Simulation summary

Ni2PtPdGe2 in P4mm, #99, Au atom occupying a Pd lattice site (Au_Pd), 1-in-4 replacement | TM (remark: doubtful: it includes the strain energy of another functional's geometry) | energy of substitution: 1.5 eV
SnIr in P-3m1, #164, vanadium atom occupying a Sn lattice site, 1-in-18 replacement | HSE06 | energy of substitution: 0.7 eV
SbTe in P-3m1, Fe substituting for Sb (site 2 of 3), 1 in 24 | HSE06 (remark: doubtful: it includes the strain energy of another functional's geometry) | energy of substitution: -0.4 eV
AlB2-type HfB2 in P6/mmm, F substituting for B, 1 in 16 | r2SCAN | energy of substitution: 3.2 eV
La4O in R-3m, N substituting for O, 1 in 7 | HSE06 (remark: doubtful: it includes the strain energy of another functional's geometry) | energy of substitution: 3.1 eV
InAgTe2 in I-42d, #122, Hf atom occupying an In lattice site (Hf_In), 1-in-8 replacement | SevenNet-0 (machine-learned potential) | energy of substitution: -0.1 eV
hexagonal Sb2Te in P-3m1, Se substituting for Te (6-fold site), 1 in 12 | r²SCAN+rVV10 (remark: doubtful: it includes the strain energy of another functional's geometry) | energy of substitution: -0.2 eV
Al3In4P6As in R3m, #160, Hg atom occupying an In lattice site (Hg_In) (site 1 of 4), 1-in-12 replacement | HSE06 (remark: doubtful: it includes the strain energy of another functional's geometry) | energy of substitution: 1.8 eV
MoSi5C6 in P3m1, #156, Ga atom occupying a Si lattice site (Ga_Si) (site 4 of 5), 1-in-20 replacement | r2SCAN | energy of substitution: 1.9 eV
CoFe2 in I4/mmm, #139, Mn atom occupying a Co lattice site (Mn_Co), 1-in-9 replacement | PBEsol | energy of substitution: 0.6 eV
TiSi3TaC5 in P3m1, #156, W atom occupying a Ta lattice site (W_Ta), 1-in-4 replacement | r2SCAN | energy of substitution: 0.9 eV
W3V2Ta in P4/mmm, #123, Mo atom occupying a W lattice site (Mo_W) (next to 8 V and 6 W), 1-in-12 replacement | r2SCAN | energy of substitution: -0.1 eV
famatinite-type Cu3AsSe4, Ag atom occupying an As lattice site (Ag_As), 1-in-4 replacement | r2SCAN | energy of substitution: 0.5 eV
PdSc6Si2 in P31m, #157, Bi atom occupying a Si lattice site (Bi_Si), 1-in-6 replacement | optB88-vdW (remark: doubtful: it includes the strain energy of another functional's geometry) | energy of substitution: 0.3 eV
In3SbTe6 in P21/m, #11, I atom occupying a Te lattice site (I_Te) (site 1 of 6), 1-in-24 replacement | r²SCAN+D4 | energy of substitution: 0.1 eV
Al2Ga2As3Sb in P3m1, #156, Si atom occupying an Al lattice site (Si_Al) (site 2 of 2), 1-in-8 replacement | vdW-DF3-opt1 (remark: doubtful: it includes the strain energy of another functional's geometry) | energy of substitution: 1.7 eV
HfY4N5 in I4/m, #87, B atom occupying a N lattice site (B_N) (next to 2 Hf and 4 Y), 1-in-15 replacement | HSE06 | energy of substitution: 3.8 eV
AuPt6Cr in P4/mmm, #123, Ni atom occupying an Au lattice site (Ni_Au), 1-in-4 replacement | r2SCAN | energy of substitution: -0.4 eV
PdLi2TeO6 in R3, #146, Br atom occupying a Te lattice site (Br_Te), 1-in-4 replacement | PBEsol | energy of substitution: 6.0 eV
CuLaO3 in R-3c, #167, S atom occupying an O lattice site (S_O), 1-in-24 replacement | PBEsol | energy of substitution: 3.1 eV
Cu3Ni2Mg in C2/m, #12, Co atom occupying a Cu lattice site (Co_Cu), 1-in-18 replacement | PBEsol | energy of substitution: 0.6 eV
SnPbO3 in R-3, #148, Al atom occupying a Sn lattice site (Al_Sn), 1-in-8 replacement | LDA (remark: doubtful: it includes the strain energy of another functional's geometry) | energy of substitution: -2.0 eV
Ir3Si in I4/mcm, #140, In atom occupying an Ir lattice site (In_Ir) (13-fold site), 1-in-24 replacement | PBEsol | energy of substitution: 1.3 eV
Ga2Ag2S3Te in C2, #5, Ge atom occupying a Ga lattice site (Ge_Ga), 1-in-8 replacement | HSE06 (remark: doubtful: it includes the strain energy of another functional's geometry) | energy of substitution: 2.2 eV